Task: estimate the r2SCAN+rVV10 result for monoclinic Te$_5$S (C2).
Answer: compression modulus 22 GPa

Q: What does HSE06 give for rhombohedral SrAl$_2$GeO$_6$ (R$\bar{3}$)?
A: The theoretical band gap is 6.1 eV.

Task: estimate the PBEsol result for hexagonal BaAg$_3$AlSi(21$\bar{3}$1) surface (P$\bar{6}$m2).
Answer: E$_{surf}$ 0.8 J/m^2

Task: estimate the r2SCAN, with independent particles result for cubic Gd$_3$ZnO (Pm$\bar{3}$m).
Answer: k$_{film}$(248 nm) 1.65 and Re(ñ) of the film at 248 nm 1.77

Q: What does PBEsol give for tetragonal TiTa$_2$Re$_2$(105) surface (I4/mmm)?
A: The E$_{surf}$ is 3.1 J/m^2.

Q: What does r2SCAN give for tetragonal Cs$_8$O (I4/m)?
A: The reflectance difference between polarizations at 555 nm is 16 points.

Q: What does HSE06, on the structure from r2SCAN+U give for monoclinic Li$_6$Mg$_3$CrGe$_2$O$_{12}$ (Pm)?
A: The ε$_∞$ is 2.86.

Q: What does r2SCAN give for tetragonal GaAlB$_2$As$_4$ (I$\bar{4}$)?
A: The elastic shear modulus is 74 GPa and the modulus of elasticity is 179 GPa.